DFT results

With r2SCAN on HSE06 geometries, we obtain for Mg on Zr's site next to N on O's site in monoclinic ZrO2 (P21/c) (charge +2, spin 1/2, on the O site with 3 Zr at a mean 2.09 Å, about C1 symmetry) a net spin on all the Mg atoms of 0.02 electrons, a net spin on all the N atoms of 0.54 electrons, a net spin on all the O atoms of 0.38 electrons and a net spin on all the Zr atoms of 0.06 electrons. Calculations on a Mg–O defect pair (Mg(Si)–O(i)) in beta-Si3N4 (P63/m) (-1 charge state, S = 1/2, symmetry close to Cs) with PBEsol on HSE06 geometries yield a net spin on all the Mg atoms of 0.01 electrons, a net spin on all the N atoms of 0.47 electrons, a net spin on all the O atoms of 0.49 electrons and a net spin on all the Si atoms of 0.04 electrons.